DFT results

crystal	space group	case	method	remark	result	experiment
defect chalcopyrite mercury selenogallate	-	-1% biaxial strain in the (001) plane	r²SCAN	-	hole effective mass m$_h$* harmonically averaged over directions 0.289 m_e; strain energy E$_s$ 0.794 meV/atom; average in-plane stress (tensile positive) -0.439 GPa	-
K2NiF4-type distrontium stannate	I4/mmm	-	r²SCAN	-	average volume per atom 14.9 Å^3/atom	-
strontium hafnium oxide	Cmcm	-	PBEsol	-	D$_{calc}$ 7.760 g/cm3; average nearest-neighbor distance 2.171 angstrom; a 8.081 angstrom; b-axis length 8.185 angstrom; cell parameter along the c axis 8.129 angstrom; minimum nearest-neighbour distance for Hf 2.065 angstrom	SrHfO3 (orthorhombic perovskite, Pnma): density = 7.6 g/cm³
TiAsCl	P3m1	+1% biaxial strain in the (0001) plane	LDA	without LO-TO splitting	highest optical phonon frequency at Γ 327 cm⁻¹	-
L12 PdCu$_3$	Pm$\bar{3}$m	-1% biaxial strain in the (111) plane	LDA (VWN)	-	DOS within ~0.2 eV of E$_F$ 0.372 states/eV per atom; average band velocity magnitude at E$_F$ 6.329 10⁵ m/s	-
Ge2SiN4	R3m	+3% biaxial strain in the (11-20) plane	PBEsol	-	strain energy E$_s$ 30.55 meV/atom; average in-plane stress (tensile positive) 16.60 GPa	-
Sn2HfTiO6	I4mm	-	PBEsol	-	a 5.593 angstrom; cell parameter along the c axis 8.437 angstrom; D$_{calc}$ 7.043 g/cm3; average nearest-neighbor distance 2.011 angstrom; shortest O–X distance (X in the first shell) 1.786 angstrom; maximum distance from O to its first-shell neighbors 2.071 angstrom	-
Sn3Se2Te	P-3m1	-	WC	-	average volume per atom 28.5 Å^3/atom	-